At the r2SCAN meta-GGA level, an O atom (bonded to 1 In, 1 Ga and 1 Zn; 3.50 Å from the defect) at an O vacancy (charge +2; the missing O was bonded to 3 In; nearest metals In at 2.3 Å, In at 2.5 Å, In at 2.7 Å, Ga at 3.3 Å and Ga at 3.9 Å) in In-Ga-Zn oxide (amorphous, 1:2:1 metal atomic ratio) (remark: not checked against measurements; a learned potential made the glass; without the cell's charged background, about 0.2 eV higher per unit of positive charge; with the core hole its sign may differ) shows an initial-state O 1s binding energy relative to the average for oxygen in the defect-free film of -0.03 eV and an O 1s binding energy shift in the initial-state approximation, relative to the same atom without the defect of -0.07 eV.
According to r2SCAN meta-GGA, an O atom (bonded to 3 In and 1 Ga; 2.93 Å from the defect) at an O vacancy holding one H (charge +1; as H on metal; the missing O was bonded to 3 In and 1 Ga; nearest metals Ga at 2.0 Å, In at 2.3 Å, In at 2.4 Å, In at 2.5 Å and In at 2.9 Å) in amorphous In-Ga-Zn oxide (In:Ga:Zn = 3:1:1) (remark: not checked against measurements; a learned potential made the glass; without the cell's charged background, about 0.2 eV higher per unit of positive charge; with the core hole its sign may differ) has an initial-state O 1s binding energy relative to the average for oxygen in the defect-free film of 0.94 eV and an O 1s binding energy shift in the initial-state approximation, relative to the same atom without the defect of 0.16 eV.
According to r2SCAN meta-GGA, an O atom (of a hydroxyl; neighbours Ga at 1.97 Å (which has 4 O), Zn at 2.09 Å (4 O), In at 2.52 Å (4 O); H at 0.999 Å; 1.0 Å from the defect) at interstitial H (charge -1; as a hydroxyl; nearest metals Ga at 2.4 Å, Zn at 2.6 Å, In at 2.7 Å, In at 2.7 Å and Zn at 3.0 Å) in In-Ga-Zn oxide (amorphous, 1:3:6 metal atomic ratio) (remark: not checked against measurements; a learned potential made the glass; metals trap two of the electrons, and in HSE06 such forms are almost never as stable as charge +1; without the cell's charged background, about 0.2 eV higher per unit of positive charge; with the core hole its sign may differ) has an initial-state O 1s binding energy relative to the average for oxygen in the defect-free film of 0.88 eV and an O 1s binding energy shift in the initial-state approximation, relative to the same atom without the defect of 1.40 eV.
According to r2SCAN meta-GGA, an O atom (bonded to 2 In, 1 Ga and 1 Zn; to 1 In, 1 Ga and 1 Zn without the defect; 3.91 Å from the defect) at interstitial H (charge -1; as a hydroxyl; nearest metals Ga at 2.3 Å, Ga at 2.3 Å, Zn at 2.4 Å, Zn at 2.5 Å and In at 3.2 Å) in a-InGaZnO4 obtained at a quenching rate of 270 K ps⁻¹ (remark: not checked against measurements; a learned potential made the glass; metals trap two of the electrons, and in HSE06 such forms are almost never as stable as charge +1; includes a lasting rearrangement of the glass; without the cell's charged background, about 0.2 eV higher per unit of positive charge; with the core hole its sign may differ) has an initial-state O 1s binding energy relative to the average for oxygen in the defect-free film of 0.02 eV and an O 1s binding energy shift in the initial-state approximation, relative to the same atom without the defect of -0.02 eV.
According to r2SCAN meta-GGA, an O atom (bonded to 3 In; 3.49 Å from the defect) at an O vacancy (charge 0; the missing O was bonded to 2 In and 2 Zn; nearest metals Zn at 1.6 Å, In at 1.9 Å, In at 2.2 Å, Zn at 2.4 Å and In at 3.5 Å) in In-Ga-Zn oxide (amorphous, 2:1:1 metal atomic ratio) (remark: not checked against measurements; a learned potential made the glass; with the core hole its sign may differ) has an initial-state O 1s binding energy relative to the average for oxygen in the defect-free film of -0.20 eV and an O 1s binding energy shift in the initial-state approximation, relative to the same atom without the defect of 0.24 eV.
At the r2SCAN meta-GGA level, an O atom (bonded to 2 Ga and 1 Zn; 2.68 Å from the defect) at an O vacancy (charge +2; the missing O was bonded to 1 In and 2 Ga; nearest metals Ga at 2.2 Å, In at 2.3 Å, Ga at 2.4 Å, Ga at 3.4 Å and Zn at 3.5 Å) in In-Ga-Zn oxide (amorphous, 2:3:1 metal atomic ratio) (remark: not checked against measurements; a learned potential made the glass; without the cell's charged background, about 0.2 eV higher per unit of positive charge; with the core hole its sign may differ) shows an initial-state O 1s binding energy relative to the average for oxygen in the defect-free film of -0.21 eV and an O 1s binding energy shift in the initial-state approximation, relative to the same atom without the defect of 0.36 eV.
According to r2SCAN meta-GGA, an O atom (bonded to 2 In, 1 Ga and 1 Zn; 3.74 Å from the defect) at interstitial H (charge -1; as a hydroxyl; nearest metals Ga at 2.5 Å, Zn at 2.6 Å, Zn at 2.6 Å, In at 2.6 Å and Zn at 2.7 Å) in In-Ga-Zn oxide (amorphous, 1:1:4 metal atomic ratio) (remark: not checked against measurements; a learned potential made the glass; it may ionize in a larger cell; metals trap two of the electrons, and in HSE06 such forms are almost never as stable as charge +1; without the cell's charged background, about 0.2 eV higher per unit of positive charge; with the core hole its sign may differ) has an initial-state O 1s binding energy relative to the average for oxygen in the defect-free film of -0.20 eV and an O 1s binding energy shift in the initial-state approximation, relative to the same atom without the defect of 0.08 eV.
According to r2SCAN meta-GGA, an O atom (bonded to 2 In and 1 Ga; 3.55 Å from the defect) at interstitial H (charge -1; as a hydroxyl; nearest metals In at 2.6 Å, In at 2.8 Å, In at 2.9 Å, Ga at 3.0 Å and In at 3.1 Å) in In-Ga-Zn oxide (amorphous, 2:2:1 metal atomic ratio) (remark: not checked against measurements; a learned potential made the glass; the structure isn't a minimum in HSE06; metals trap two of the electrons, and in HSE06 such forms are almost never as stable as charge +1; includes a lasting rearrangement of the glass; without the cell's charged background, about 0.2 eV higher per unit of positive charge; with the core hole its sign may differ) has an initial-state O 1s binding energy relative to the average for oxygen in the defect-free film of 0.33 eV and an O 1s binding energy shift in the initial-state approximation, relative to the same atom without the defect of 0.16 eV.